Computed values

4H-carborundum, F$_{\mathrm{C}}$-V$_{\mathrm{C}}$ pair, h and k C sites, moment 0 μB for q = +1 and 1 μB for q = 0, metastable structure for q = 0 by r2SCAN + one-dimensional multiphonon theory with HSE06 coupling (remark: it has rearranged away from the named sites; other routes probably dominate; such values missed their lab check badly, and real capture can be far faster) => σ$_{p}$ (direct multiphonon, 300 K, q = 0) 4e-24 cm²
beta-gallia, K$_{\mathrm{Ga}}$, on Ga bonded to 6 O at 2.00 Å on average, magnetization 1 μB per cell at charge -1 and 0 μB per cell at charge -2 by HSE06 + one-dimensional multiphonon theory (remark: one charge is never the lowest (negative U); the carrier changes its orbital on the way; the host also self-traps holes; from an extrapolated curve; near or past the s-wave limit, so it only shows fast capture; such values missed their lab check badly, and real capture can be far faster) => σ$_{p}$ (direct multiphonon, 300 K, q = -2) 6.6e-14 cm², σ$_{p}$ (direct multiphonon, 150 K, q = -2) 9.4e-14 cm², σ$_{p}$ (direct multiphonon, 450 K, q = -2) 6e-14 cm², hole capture coefficient C$_{p}$ at room temperature by direct multiphonon capture, initial charge state -2 4e-07 cm³/s, activation energy of the hole capture cross section near 300 K for charge state -2 -0.01 eV
m-hafnium dioxide, Ba$_{\mathrm{Hf}}$-H$_{\mathrm{i}}$ pair, total magnetic moment 1 μB for q = -2 and 0 μB for q = -3 by HSE06 + one-dimensional multiphonon theory (remark: one charge is never the lowest (negative U); the host also self-traps holes; from an extrapolated curve; other routes probably dominate; such values missed their lab check badly, and real capture can be far faster) => σ$_{p}$ (direct multiphonon, 300 K, q = -3) 3.4e-16 cm², σ$_{p}$ (direct multiphonon, 150 K, q = -3) 2.2e-16 cm², σ$_{p}$ (direct multiphonon, 450 K, q = -3) 7.5e-16 cm², hole capture coefficient C$_{p}$ at room temperature by direct multiphonon capture, initial charge state -3 2.3e-09 cm³/s, activation energy of the hole capture cross section near 300 K for charge state -3 0.04 eV
diamond cubic elemental silicon, Zn$_{\mathrm{Si}}$-F$_{\mathrm{i}}$ pair, total magnetic moment 2 μB for q = +1 and 1 μB for q = 0 by DD-r2SCAN + one-dimensional multiphonon theory with HSE06 coupling (remark: the spin is unsure; the carrier changes its orbital on the way; from an extrapolated curve; such values missed their lab check badly, and real capture can be far faster) => σ$_{p}$ (direct multiphonon, 300 K, q = 0) 1.1e-14 cm²